crystal & symmetry & functional & frequency of the lowest Γ-point optical mode (negative values denote imaginary frequencies) [1/cm] \\
\hline
NaBaBiWO6 & F-43m, No. 216 & GGA-PBEsol & -139.2 \\